Computed values

At the r2SCAN meta-GGA level, a Zn atom (bonded to 4 O; 3.82 Å from the defect) at interstitial H (charge -1; as H on metal; nearest metals Zn at 1.7 Å, Zn at 1.7 Å, Zn at 2.7 Å, In at 2.9 Å and Zn at 3.0 Å) in In-Ga-Zn oxide (amorphous, 1:1:2 metal atomic ratio) (remark: such values missed their lab check; a learned potential made the glass; usually not the lowest form at this charge) shows a quadrupole coupling C_Q of ⁶⁷Zn of 17.6 MHz and a field-gradient asymmetry η of 0.78.

At the PBEsol + Landauer transport level, Zn on the Ru site at the Σ3 (112)[11̄0] symmetric tilt grain boundary of CsCl-type RuAl (solute concentration per unit boundary area: 2.29 nm⁻²) (remark: the same calculation in r2SCAN missed its lab check on pure metals' clean boundaries; may not be converged) shows a specific resistance added to the clean boundary's of 0.416 fΩ m², a specific resistance of 1.04 fΩ m², a mean electron reflection probability of 58.7 % and a Landauer conductance per area of 0.5651 ×10¹⁵ S/m².

At the RPBE level, Cu substituting for Co at the coincidence interface of Si-terminated CoSi2(111) with Ti(0001) (1 solute per 0.86 nm², 7:12 surface unit cell match, twist angle 10.9°, Ti strain -2.2% and -2.2%) (remark: not checked against measurements; an idealized interface, with no sites tried inside the Ti; the partner has distorted; the interface was relaxed in a higher electronic state) shows a segregation energy from a substitutional site in bulk CoSi2 (negative if bound) (most stable site) of -0.05 eV.

At the r2SCAN+rVV10//rev-vdW-DF2 level, the reaction CF4* → CF3* + F* on Ru(0001) (remark: the same calculation in rev-vdW-DF2 missed its lab check) shows an activation barrier from the adsorbed reactant of 1.63 eV and an energy of the transition state relative to the gas-phase reactant of 1.40 eV.

At the r2SCAN ΔSCF level, a Ga atom (neighbours O at 1.91, 1.92, 1.94, 1.95 and 1.99 Å; nearest metal Ga at 2.92 Å; 2.41 Å from the defect) at interstitial H (charge +1; as a hydroxyl; nearest metals Ga at 2.4 Å, Ga at 2.4 Å, Ga at 2.7 Å, Ga at 2.8 Å and Ga at 3.0 Å) in amorphous In-Ga mixed oxide with a molar In-to-Ga ratio of 1:2 (remark: not checked against measurements; a learned potential made the glass; includes a lasting rearrangement of the glass; without the cell's charged background, about 0.2 eV higher per unit of positive charge) shows a core-level Ga 2p binding-energy shift (relative to its element's mean in the defect-free film) of -0.15 eV.

According to DFT (PBEsol), anatase TiO₂ co-doped with 2 Ga and 2 Sb on Ti sites per 8 formula units (stress-free P2 structure, lowest-energy arrangement identified, parent anatase axes, a ≤ b) (remark: the same calculation in PBEsol on the r2SCAN+rVV10 structure missed its lab check) has an optical permittivity along a of 5.13, an optical permittivity along b of 5.13 and an optical permittivity along c of 5.18.

According to r2SCAN ΔSCF on HSE06 geometries, a Hf atom (bonded to 5 O at 1.97 to 2.17 Å; 2.3 Å from the defect's centre; 1.2 Å into the monoclinic HfO2 from the interface) at an O vacancy (charge +2; 0.5 Å into the monoclinic HfO2 from the interface) in a stack of HfO₂ (monoclinic, (001) orientation) on SiO₂ (amorphous) (remark: atoms' shifts narrowly missed their lab check; one small model of the interface; atoms move off their sites; the frozen core made Hf's shifts 21% too large in test molecules) has a core-level Hf 4f binding-energy shift (relative to the mean line inside the monoclinic HfO2 without the defect) of 1.25 eV.

At the r2SCAN+rVV10 level, the reaction O-H* + SiMe(NMe2)3 → O-SiMe(NMe2)2* + HNMe2 (SiMe(NMe2)3 = tris(dimethylamino)(methyl)silane) on methylated amorphous SiO2 (a model of SiOCH), with 2.8 Si-CH3 and 1.4 OH per nm² (1.45 nm² cell) (remark: one patch of a glass that a learned potential made; the slab may have a lower form) shows a H-N distance at the transition state (a bond that the reaction forms) of 1.04 Å, a Si-O distance at the transition state (a bond that the reaction forms) of 2.39 Å, a O-H distance at the transition state (a bond that the reaction breaks) of 1.74 Å, a Si-N distance at the transition state (a bond that the reaction breaks) of 1.90 Å, a lower bound on the transition state's imaginary frequency of 81 cm-1 and a zero-point correction to the transition-state energy (relative to the separated reactants) of 0.16 eV.

At the r2SCAN meta-GGA level, Nb on W's site in amorphous W2N (mean over sites) (remark: a learned potential made the glass) shows a Bader charge of Nb of 0.95 e, a Bader volume of Nb of 13.8 Å³, a magnetic moment of Nb of 0.0 μB and a distance from Nb to its nearest atom of 2.37 Å.

According to rev-vdW-DF2, Al₃Sc(111) slab, Al/Sc-terminated, with adsorbed atomic C (remark: an adsorbed atom has sunk below the surface) has a net Bader charge on the adsorbate of -3.00 e, a work function change on adsorption (one adsorbate per 1.16 nm²) of -0.04 eV and a highest harmonic wavenumber of the adsorbate of 581 cm-1.

At the HSE06 hybrid DFT level, the complex formed by the H interstitial and N on a lattice site in cubic diamond (C) (charge +1, spin 1/2, about C3v symmetry, nucleus: H with 1 N at 1.07 Å and 1 C at 1.20 Å, part of the defect, 1.2 Å from the atom with the most spin) shows a principal ¹H hyperfine value (smallest in size) of -99.5 MHz, a principal ¹H hyperfine value (middle in size) of -99.5 MHz and a principal ¹H hyperfine value (largest in size) of 121 MHz.

At the optB88-vdW//rev-vdW-DF2 level, the reaction CHC* → CH* + C* on Al/Rh-terminated RhAl(110) (remark: not checked against measurements) shows a reaction energy (each species adsorbed separately) of 1.45 eV.

At the PBEsol on r2SCAN+rVV10 geometries level, a slab model of the orthorhombic Pbcn HfO₂ (110) surface (free-standing, 4 cation layers) (indexing cell: 4.9 × 5.7 × 5.2 Å, adsorbates: none) (remark: not checked against measurements) shows a surface energy (mean of both faces) of 1.47 J/m2, an energy relative to the bulk monoclinic (P21/c) phase of 582.0 meV per cation, an energy of the crystal that it was cut from relative to the bulk monoclinic (P21/c) phase of 133.1 meV per cation and a magnitude of the difference between its faces' vacuum levels of 0.00 eV.

According to HSE06 band edges on the r2SCAN+rVV10 line-up, a short-circuited SrRuO₃/BaTiO₃/SrRuO₃ (001) capacitor with a tetragonal P4mm film and SrO-terminated electrodes (monodomain ferroelectric of 17 cation planes with TiO₂ terminations, biaxially strained by -2%, cubic-perovskite-type SrRuO₃ epitaxially strained to it, atomically sharp interfaces) (remark: this method missed its lab check; sensitive to spin; a band edge is near the Fermi level in r2SCAN+rVV10, so carriers may spill into the film) has an electron barrier (interface that the polarization points away from) of 1.78 eV, an electron barrier (interface that the polarization points toward) of 0.54 eV, a hole barrier (interface that the polarization points away from) of 1.60 eV and a hole barrier (interface that the polarization points toward) of 2.84 eV.

At the ωB97M-V//ωB97X-D3(BJ) level, gaseous Ir(CO)(NCMe) (name: (acetonitrile)(carbonyl)iridium) (remark: not checked against measurements; a ground state's spin is unsure) shows an adiabatic electron affinity of 0.12 eV.

At the r2SCAN-D4//ωB97X-D3(BJ) level, the product-side complex in the gas-phase protolytic ligand exchange Co(CH₂CHCH₂)(CO)₃ + HCOOH → Co(HCOO)(CO)₃ + CH₃CHCH₂ (2S+1 = 1) (remark: not checked against measurements) shows an enthalpy at 298 K relative to the separated reactants of -25.7 kJ/mol.